Calculated properties

Crystal; Symmetry; System; Theory; Remark; Result
luzonite Ga3AlAs4; P-43m; tungsten on the gallium site, ordered phase of the alloy, optimal growth conditions for incorporation, chemical potentials of 0 eV (W) and -0.75 eV (Ga) relative to their elemental references; r2SCAN with HSE06 band edges; not checked against measurements; "energy of formation for net charge +3 with the electron chemical potential at the VBM 2.72 eV; energy of formation for net charge +1 with the electron chemical potential at the VBM 1.89 eV; energy of formation for net charge 0 with the electron chemical potential at the VBM 2.87 eV; energy of formation for net charge -1 with the electron chemical potential at the VBM 4.38 eV; formation energy with the Fermi level at midgap 2.72 eV"
reaction Ti(N(CH3)2)4* → Ti(CH3NCH2)(N(CH3)2)3* + H* on Si-terminated C54-TiSi2(111) precovered with 3.9 N(CH3)2 per nm²; -; in-plane cell area 1.82 nm²; optB88-vdW//rev-vdW-DF2; "the same calculation in rev-vdW-DF2 missed its lab check on clean surfaces' barriers; the search may have missed a lower arrangement of the layer"; "activation energy from the adsorbed reactant 1.58 eV; TS energy vs. gas-phase reactant 0.72 eV"